[PBEsol ΔSCF on r2SCAN+rVV10 geometries] (111)-oriented TiN with O on every N site of the next growth layer and H attached to one of every three such O atoms, C atom (in C4HF5, which has no bond to the surface; bonded to H and 2 C) of reacted hexafluorobutadiene (split into C4HF5 (with H from the slab, with no bond to the surface) and HF (with H from the slab, with no bond to the surface)), coverage 1.08 per nm² (remark: not checked against measurements; an idealized termination; other products may be lower; a charge-transfer final state, so the main line may lie higher): core-level C 1s binding-energy shift (relative to C bonded to 2 C and F in gaseous C4F6, after adding the adsorbate-free surface's work function) = -5.63 eV
[PBEsol ΔSCF on r2SCAN+rVV10 geometries] β-Si3N4(0001) surface with 6.0 NH2 and 6.0 NH groups per nm², C atom (bonded to 3 H and O; one of 4 alike) of intact adsorbed Hf(OMe)4, coverage 0.67 per nm² (remark: not checked against measurements): C 1s binding energy shift relative to C bonded to 3 H and O in gas-phase Hf(OMe)4 = -1.58 eV
[HSE06 ΔSCF on r2SCAN+rVV10 geometries] NH2/H-terminated Si(100)-(2×1) (one of each per dimer, all NH2 on the same side of the dimer row), C atom (in C9H24HfN3; bonded to 3 H and N; one of 3 alike) of the adsorbed product of the step N-H* + Hf(NEtMe)4 → N-Hf(NEtMe)3* + HNEtMe, coverage 0.85 per nm² (remark: not checked against measurements; the product may have lower forms): C 1s BE shift with respect to C attached to 3 H and one N in gas-phase tetrakis(ethylmethylamino)hafnium = -1.10 eV
[RPBE ΔSCF on r2SCAN+rVV10 geometries] bare Mo(110), C atom (in C4H10Ga; bonded to 3 H and C; C-C 1.52 Å) of reacted GaEt3 (split into C4H10Ga (on Mo) and C2H5 (on Mo)), coverage 0.89 per nm² (remark: not checked against measurements; other products may be lower): C 1s binding energy shift relative to C bonded to 3 H and C in gas-phase triethylgallium, after adding the work function of the adsorbate-free surface = -1.16 eV
[RPBE ΔSCF on r2SCAN+rVV10 geometries] bare (111)-oriented platinum surface, C atom (in C9H9O3Ru; bonded to 3 H and C) of the adsorbed product of the step Ru(dmbd)(CO)3 → C9H9O3Ru* + H* (Ru(dmbd)(CO)3 dissociates at a C-H bond of one of the diene's methyls; dmbd = 2,3-dimethylbutadiene), coverage 0.94 per nm² (remark: not checked against measurements; the program warned about the relaxation's electronic state; the product may have lower forms): core-level C 1s binding-energy shift (relative to C bonded to 3 H and C in gaseous Ru(dmbd)(CO)3, after adding the adsorbate-free surface's work function) = -1.24 eV
[HSE06 ΔSCF on r2SCAN+rVV10 geometries] α-cristobalite SiO2(101) with 4.9 single silanols per nm², C atom (in a molecule with no bond to the surface; bonded to H and 2 C) of intact adsorbed hexafluoroacetylacetone (enol), coverage 0.61 per nm² (remark: not checked against measurements): C 1s BE shift from C bonded to H and 2 C in Hhfac vapor = -0.02 eV
[RPBE ΔSCF on r2SCAN+rVV10 geometries] Ir(111) surface with a 1/4 ML (2×2) oxygen overlayer in fcc hollow sites, C atom (bonded to O and 2 C) of intact adsorbed acetylacetone (enol), coverage 0.98 per nm² (remark: not checked against measurements; a bond of the surface opens): core-level C 1s binding-energy shift (relative to C bonded to O and 2 C in gaseous Hacac, 1.25, 1.43 and 1.50 Å from its heavy neighbours, after adding the adsorbate-free surface's work function) = -1.58 eV
[r2SCAN ΔSCF on r2SCAN+rVV10 geometries] bare monoclinic HfO2(001), C atom (bonded to 3 H and C) of intact adsorbed acetic acid, coverage 0.95 per nm² (remark: not checked against measurements; the surface is metastable, as it has a lower form; at best metastable, as a reacted form is lower; a bond of the surface opens): C 1s binding energy shift relative to C bonded to 3 H and C in gas-phase AcOH = -1.11 eV, initial-state contribution to the C 1s core-level shift relative to C bonded to 3 H and C in gas-phase AcOH = 0.16 eV, ΔBE_final-state(C 1s) vs. C bonded to 3 H and C in AcOH(g) = -1.27 eV
[r2SCAN ΔSCF] cubic diamond (carbon), substitutional O (O_C), charge -2, atom: C with 1 O at 1.37 Å and 3 C at 1.51 to 1.59 Å, 1.4 Å from the defect (remark: such values missed their lab check): C 1s core-level shift relative to the perfect crystal = -0.22 eV, initial-state C 1s binding-energy shift with respect to the pristine crystal = -0.22 eV, final-state term of the C 1s CLS (referenced to the defect-free bulk) = 0.00 eV
[PBEsol ΔSCF on r2SCAN+rVV10 geometries] bare (001) surface of C54-TiSi2, C atom (in C2H5; bonded to 3 H and C, and to Ti of the surface) of reacted GaEt3 (split into C4H10Ga (on Si and Ti) and C2H5 (on Si and Ti)), coverage 0.64 per nm² (remark: not checked against measurements; the thin slab distorts; the surface is metastable, as it has a lower form; other products may be lower): C 1s binding energy shift relative to C bonded to 3 H and C in gas-phase triethylgallium, after adding the work function of the adsorbate-free surface = -1.23 eV
[r2SCAN ΔSCF on r2SCAN+rVV10 geometries] clean α-Al2O3(0001) surface, C atom (in CF; bonded to F, and to O and Al of the surface) of reacted CF2 (split into CF (on Al and O) and F (on Al)), coverage 0.73 per nm² (remark: not checked against measurements; other products may be lower; less sure, as electrons probably drifted into a level that the hole pulls down): ΔE_B(C 1s) relative to C bound to 2 F in CF2(g) = -4.43 eV, screening term in ΔE_B(C 1s) relative to C bound to 2 F in CF2(g) = -3.47 eV
[r2SCAN ΔSCF on HSE06 geometries] model 4 of a 4H-SiC slab with SiO2-covered polar surfaces, C atom (bonded to 3 Si at 1.80 Å; 0.0 Å from the defect's centre; 0.8 Å into the 4H-SiC from the interface at the C face (000-1) of 4H-SiC) at a C dangling bond (backed by three Si) (charge -1; 0.8 Å into the 4H-SiC from the interface at the C face (000-1) of 4H-SiC) in a stack (remark: atoms' shifts narrowly missed their lab check; one small model of the interface): ΔE_B(C 1s) relative to the mean E_B inside the 4H-SiC without the defect = -1.84 eV
[RPBE ΔSCF on r2SCAN+rVV10 geometries] Ru(0001) surface with a 1/4 ML p(2×2) oxygen adlayer in hcp hollow sites, C atom (bonded to 3 H and N; one of 8 alike) of intact adsorbed Hf(NMe2)4, coverage 0.99 per nm² (remark: not checked against measurements): C 1s core-electron binding energy shift (ΔCEBE) from C attached to 3 H and one N in an isolated Hf(NMe2)4 molecule after adding the work function of the surface without adsorbate = -0.89 eV
[RPBE ΔSCF on r2SCAN+rVV10 geometries] bare (111)-oriented rhodium surface, C atom (bonded to 3 H and Si; one of 2 alike) of intact adsorbed SiMe2(NMe2)2, coverage 1.01 per nm² (remark: not checked against measurements; the hole is probably overscreened in this small cell): ΔBE(C 1s) vs. C bonded to 3 H and Si in Me2Si(NMe2)2(g) after adding Φ of the adsorbate-free surface = -0.12 eV
[PBEsol ΔSCF on r2SCAN+rVV10 geometries] bare (111)-oriented copper surface, C atom (bonded to 2 H, C and S) of intact adsorbed EtSH, coverage 1.14 per nm² (remark: not checked against measurements): core-level C 1s binding-energy shift (relative to C bonded to 2 H, C and S in gaseous EtSH, after adding the adsorbate-free surface's work function) = -1.29 eV
[PBEsol ΔSCF on r2SCAN+rVV10 geometries] bare (110)-oriented tungsten surface, C atom (in C8H10O2Ru; bonded to 2 H, C and Ru; one of 2 alike) of the adsorbed product of the step Ru(dmbd)(CO)3 → Ru(dmbd)(CO)2* + CO* (dmbd = 2,3-dimethylbutadiene), coverage 0.88 per nm² (remark: not checked against measurements; the product may have lower forms): core-level C 1s binding-energy shift (relative to C bonded to 2 H, C and Ru in gaseous Ru(dmbd)(CO)3, after adding the adsorbate-free surface's work function) = -1.58 eV
[PBEsol ΔSCF on r2SCAN+rVV10 geometries] bare (-111) surface of monoclinic ZrO2, C atom (in C6H18N3Zr; bonded to 3 H and N; C-N 1.46 Å) of reacted Zr(NMe2)4 (split into C6H18N3Zr (on O and Zr) and C2H6N (on Zr)), coverage 0.75 per nm² (remark: not checked against measurements; other products may be lower): C 1s core-level shift relative to C bonded to 3 H and N in gas-phase Zr(NMe2)4 = -0.85 eV
[r2SCAN ΔSCF] 4H-SiC [P63mc], As on Si's site next to interstitial O, 4H polytype, charge +1, on the Si site with 4 C at 1.88 to 1.89 Å and the C site with 4 Si at 1.88 to 1.90 Å, atom: C with 1 O at 1.38 Å, 2 Si at 1.85 to 1.89 Å and 1 As at 1.89 Å, 1.4 Å from the defect (remark: such values missed their lab check): C 1s XPS chemical shift vs. the equivalent site in the defect-free crystal = 2.21 eV, C 1s binding energy minus its site-averaged value in the defect-free lattice = 2.19 eV, initial-state contribution to the C 1s core-level shift relative to the same site in the perfect crystal = 2.12 eV, final-state term of the C 1s CLS (referenced to the equivalent site in the defect-free bulk) = 0.09 eV
[r2SCAN ΔSCF on r2SCAN+rVV10 geometries] bare NiSi (010) substrate (Pnma axes, b < a, c), C atom (bonded to 3 H and S) of intact adsorbed MeSH, coverage 0.89 per nm² (remark: not checked against measurements; the thin slab distorts; the surface is metastable, as it has a lower form; at best metastable, as a reacted form is lower): core-level C 1s binding-energy shift (relative to C bonded to 3 H and S in gaseous MeSH, after adding the adsorbate-free surface's work function) = -1.42 eV, initial-state part of the C 1s shift (relative to C bonded to 3 H and S in gaseous MeSH, after adding the adsorbate-free surface's work function) = 1.00 eV, final-state (screening) part of the C 1s shift (relative to C bonded to 3 H and S in gaseous MeSH, after adding the adsorbate-free surface's work function) = -2.42 eV
[r2SCAN ΔSCF on r2SCAN+rVV10 geometries] uncovered (111) face of CoSi2 with a terminal silicon–cobalt–silicon trilayer, C atom (bonded to 3 H and C) of intact adsorbed EtOH, coverage 0.91 per nm² (remark: not checked against measurements; the hole is probably overscreened in this small cell): core-level C 1s binding-energy shift (relative to C bonded to 3 H and C in gaseous EtOH, after adding the adsorbate-free surface's work function) = 0.11 eV, final-state (screening) part of the C 1s shift (relative to C bonded to 3 H and C in gaseous EtOH, after adding the adsorbate-free surface's work function) = -1.83 eV
[r2SCAN ΔSCF on r2SCAN+rVV10 geometries] fluorinated wurtzite ZnO(10-10), with 11.9 F per nm², C atom (in CHO2; bonded to H and 2 O) of reacted HCOOH (split into CHO2 (on Zn) and H (on O)), coverage 0.75 per nm² (remark: not checked against measurements; the surface is metastable, as it has a lower form; other products may be lower; less sure, as electrons probably drifted into a level that the hole pulls down): C 1s core-level shift relative to C bonded to H and 2 O in gas-phase HCOOH = -0.50 eV, final-state (screening) part of the C 1s shift (relative to C bonded to H and 2 O in gaseous HCOOH) = -1.96 eV